Calculations on the RbPrZnS3 (130) surface (Cmcm) with r2SCAN+rVV10 yield an E_surf of 0.46 J/m2.
With HSE06, we obtain for PbSnSe2 (P21/c) a calculated Eg (direct) of 1.37 eV.
With r2SCAN, we obtain for KAuAl2Te4 (I41/acd) a shear modulus μ of 10 GPa and a Young modulus of 25 GPa.
With PBEsol-1/2 on O 2p and Zn 3d, we obtain for LiZnGaO3 (C222) (shells: O 2p Zn 3d) a PBEsol-1/2 band gap with O 2p and Zn 3d corrected of 4.53 eV.
With HSE06+D3, we obtain for TaW5ReS22 (P1) a calculated Eg (direct) of 2.14 eV, a calculated Eg (with SOC) of 1.88 eV, a theoretical density of 5.53 g/cm³ and an energy above the convex hull of competing phases of 37 meV per atom.
With HSE06, we obtain for PbSn2O6 (P21/c) a calculated Eg (direct) of 1.74 eV and a calculated Eg (with SOC) of 1.74 eV.
With Boltzmann equation in r2SCAN+rVV10, we obtain for LiCuAsP3 (P21) (temperature: 300) an average lattice thermal conductivity at 300 K from the Boltzmann transport equation with r2SCAN of 4.22 W/m·K, a r2SCAN BTE phonon thermal conductivity κph in the direction of poorest heat conduction at 300 K of 2.87 W/m·K, a highest-to-lowest directional ratio of lattice thermal conductivity κl at 300 K obtained by solving the BTE with r2SCAN force constants of 1.81, a mean fractional phonon linewidth at T = 300 K from r²SCAN Boltzmann transport calculations of 1.49 % and a coherence fraction κC/(κP + κC) at 300 K from r2SCAN BTE calculations of 2.57 %.
Calculations on Sr3PbO4 (Pm-3m) with r2SCAN yield a theoretical density of 6.41 g/cm³, an energy above the convex hull of competing phases of 26 meV per atom and a cohesive energy of 4.95 eV atom⁻¹.
Calculations on the (10-14) surface of α-AlF3 (R-3c) with r2SCAN yield an E_surf of 1.17 J/m2.
With r2SCAN, we obtain for In9O8 (Fm-3m) a spectral width of the hyperbolic region of 0.00 eV, a C*ab of 16, a color coordinate L* of 56, an a* (CIE 1976 L*a*b*) of 1, a b* of -16 and a minimum plasma energy over polarizations of 2.47 eV.
With r2SCAN, we obtain for dolerophanite (Cu2O(SO4)) a theoretical density of 4.17 g/cm³, an energy above the convex hull of competing phases of 17 meV per atom and a cohesive energy of 4.21 eV atom⁻¹. In experiments on Cu2O(SO4) (C2/m), the density is 4.17 g/cm³ (dolerophanite, specific gravity).
Calculations on VTc7 (P-6m2) with r2SCAN yield a total magnetic moment per atom of 0.13 μ_B/atom.
With r2SCAN, we obtain for K3TeSeSBr (Pm) a ΔEf of -1.21 eV atom⁻¹.
Calculations on trirutile Ta2VO6 with r2SCAN yield a min. optical phonon freq. (Γ point) of 47 cm-1.
Calculations on (OF2)(PF5) (P21) with r2SCAN+rVV10 yield a bulk modulus B of 11 GPa.
Calculations on ordered Ta0.5Nb0.5N (P-6m2) with r2SCAN yield a ΔEf of -1.34 eV atom⁻¹.